Calculated properties

Task: estimate the TASK result for a Ge vacancy near the interface of SiO2 on Si0.75Ge0.25(110) strained to Si (4.8 Å into the Si0.75Ge0.25 from interface 1, at a site bonded to 1 Ge + 3 Si) (remark: one site in one model; shallow levels aren't counted; a nearby site is lower; a lower state of another sort isn't counted; the carrier is trapped on other atoms nearby).
Answer: most stable defect charge state with the Fermi energy at the valence-band maximum of Si0.75Ge0.25 0.00 e and most stable defect charge when the Fermi energy is at the bottom of the Si0.75Ge0.25 conduction band -2 e

Task: estimate the TASK result for Pt replacing Si near the interface of HfO2 over SiO2 on Si0.75Ge0.25(001) strained to the Si lattice (3.1 Å into the Si0.75Ge0.25 from interface 1, its upper (001) face against SiO2) (remark: one site in one model; shallow levels aren't counted).
Answer: most stable defect charge state with the Fermi energy at the valence-band maximum of Si0.75Ge0.25 0.00 e and most stable defect charge when the Fermi energy is at the bottom of the Si0.75Ge0.25 conduction band -2 e